Computed values

At the PBEsol level, Ba₂SrGa₂O₆ (C2/m, No. 12) shows a conduction-band effective mass of 0.42 m_e.
At the rVV10 level, YMgNS (R3̄m, No. 166) shows a conduction-band effective mass of 0.57 m_e.
At the OFR2 level, TiRhAs (F4̄3m, No. 216) shows a conduction-band effective mass of 0.63 m_e.
At the r2SCAN+D3(BJ)-ATM level, InGa₂Al₃P₆ (P3m1, No. 156) (remark: doubtful) shows a conduction-band effective mass of 0.21 m_e.
According to PBEsol, ordered YTlS₀.₅Se₁.₅ (P3m1, No. 156) (remark: doubtful) has a conduction-band effective mass of 0.41 m_e.
At the N12 level, RhScBr₆ (C2, No. 5) (remark: doubtful) shows a conduction-band effective mass of 2.95 m_e.
At the PBEsol level, RbLi2Sb (R-3m) shows a conduction-band effective mass of 0.18 m_e.
At the PBEsol level, YSc₂InN₄ (P4/mmm, No. 123) shows a conduction-band effective mass of 0.10 m_e.